Calculated properties

compound  case  method  remark  Eth (thermochemical, 0 K) [eV]
Br⁺ fragment ion production via e⁻ + MnBr2 → MnBr + Br⁺ + 2e⁻ in the gas phase  -  PBE0-D3(BJ)//ωB97X-D3(BJ)  not checked against measurements  15.65
the gas-phase ion-pair formation e⁻ + ZnH(OSiMe3) → ZnH⁺ + OSiMe3⁻ + e⁻  -  B2GP-PLYP-D3(BJ)//ωB97X-D3(BJ)  not checked against measurements  9.60
gas-phase dissociative ionization e⁻ + Hthd → (CH3)3CC(O)CHC(OH)C(CH2)(CH3)2⁺ (rearranged) + H + 2 e⁻  parent molecule: 2,2,6,6-tetramethyl-3,5-heptanedione (enol)  r2SCAN-D4//ωB97X-D3(BJ)  -  9.47
gas-phase dissociative ionization e⁻ + Rh(NMe2)3 → Rh(NMe2)2 + NMe2⁺ + 2 e⁻  -  r2SCAN-D4//ωB97X-D3(BJ)  not checked against measurements; a ground state's spin is unsure; the ion is taken intact, though it has a lower isomer  11.16
gas-phase dissociative ionization e⁻ + SiH(OMe)2 → Si(OMe)2 + H⁺ + 2 e⁻  -  CCSD(T)//ωB97X-D3(BJ)  not checked against measurements  15.28
gas-phase dissociative electron attachment e⁻ + IrCp(CO)(OH2) → IrCp(OH2)⁻ (as loosely held pieces) + CO  -  B2GP-PLYP-D3(BJ)//ωB97X-D3(BJ)  not checked against measurements  2.48
WF4 + S⁻ channel of DEA to gaseous WSF4  -  ωB97M-V//ωB97X-D3(BJ)  not checked against measurements  2.50
the gas-phase dissociative electron attachment e⁻ + PtCl3 → PtCl2 + Cl⁻  -  PBE0-D3(BJ)//ωB97X-D3(BJ)  not checked against measurements  -1.60
gas-phase dissociative electron attachment e⁻ + B(allyl)Cl2 → BCl2 + allyl⁻  -  CCSD(T)//ωB97X-D3(BJ)  not checked against measurements  3.35
H⁺ fragment ion production via e⁻ + IrH2F2 → IrHF2 + H⁺ + 2e⁻ in the gas phase  -  r2SCAN-D4//ωB97X-D3(BJ)  not checked against measurements  16.15
Cl-loss channel forming SiCl3CH2SiCl2⁻ in DEA to gaseous CH2(SiCl3)2  parent molecule: bis(trichlorosilyl)methane  r2SCAN-D4//ωB97X-D3(BJ)  not checked against measurements  2.12
Br-loss channel forming GaBr⁻ in DEA to gaseous GaBr2  -  r2SCAN-D4//ωB97X-D3(BJ)  not checked against measurements  1.36
gas-phase dissociative ionization e⁻ + Ir(thd)(CO) → Ir(CO)⁺ + thd + 2 e⁻  thd: 2,2,6,6-tetramethyl-3,5-heptanedionato  r2SCAN-D4//ωB97X-D3(BJ)  not checked against measurements  12.57
gas-phase dissociative electron attachment e⁻ + LaHEt2 → LaHEt⁻ (rearranged) + C2H5  -  r2SCAN-D4//ωB97X-D3(BJ)  not checked against measurements  1.98
gas-phase dissociative electron attachment e⁻ + Ta(NEtMe) → Ta + NEtMe⁻  -  CCSD(T)//ωB97X-D3(BJ)  not checked against measurements; an atom's spin-orbit lowering may be too small  2.91
gas-phase dissociative ionization e⁻ + TiF4(PMe3) → TiF4⁺ + PMe3 + 2 e⁻  -  r2SCAN-D4//ωB97X-D3(BJ)  not checked against measurements  15.02
the gas-phase dissociative ionization e⁻ + GeOF2 → GeF2 + O⁺ + 2 e⁻  -  ωB97M-V//ωB97X-D3(BJ)  not checked against measurements  16.52
the gas-phase dissociative ionization e⁻ + Ta(SH)4 → Ta(SH)3 + SH⁺ + 2 e⁻  -  ωB97M-V//ωB97X-D3(BJ)  not checked against measurements; a ground state's spin is unsure  14.05
the gas-phase dissociative ionization e⁻ + InMe3(PH3) → InMe3⁺ + PH3 + 2 e⁻  -  r2SCAN-D4//ωB97X-D3(BJ)  not checked against measurements  8.10
dissociative electron ionisation of an isolated PtCl molecule (products: Pt, Cl⁺, 2 e⁻)  -  PBE0-D3(BJ)//ωB97X-D3(BJ)  not checked against measurements; a ground state's spin is unsure  16.32
the gas-phase ion-pair formation e⁻ + Si(NH2)(OMe)2 → Si(NH2)(OMe)⁺ + OCH3⁻ + e⁻  -  PBE0-D3(BJ)//ωB97X-D3(BJ)  not checked against measurements  9.57
gas-phase ion-pair dissociation e⁻ + MnI(CO)3 → Mn(CO)3⁺ + I⁻ + e⁻  -  ωB97M-V//ωB97X-D3(BJ)  not checked against measurements; a ground state's spin is unsure  6.16
the gas-phase dissociative electron attachment e⁻ + SnH2Cl2 → SnH2Cl⁻ + Cl  -  PBE0-D3(BJ)//ωB97X-D3(BJ)  not checked against measurements  1.36
gas-phase ion-pair formation e⁻ + MeSO3H → CH3SO3⁺ (rearranged) + H⁻ + e⁻  parent molecule: methanesulfonic acid  ωB97M-V//ωB97X-D3(BJ)  not checked against measurements  12.40